DFT results

| Compound | Symmetry | System | Theory | Result |
|---|---|---|---|---|
| Al$_{3}$As$_{2}$N | Imm2, #44 | - | revPBE | mean density of states in a window of roughly ±0.2 eV centred on E$_{F}$ 0.024 states/eV per atom |
| MoSeTe | P-3m1, #164 | - | HSE06@PBE | calculated smallest direct gap 1.722 eV |
| Be$_{3}$ZnO$_{4}$ (beryllium zinc oxide) | Pm, #6 | - | LDA | calculated smallest direct gap 3.893 eV |
| Ge$_{2}$Te$_{5}$V$_{2}$ | P-3m1, #164 | ordering with P-3m1 symmetry, 0% of pairs unlike | vdW-DF-C09 | largest local magnetic moment (spin contribution) 2.897 μ_B |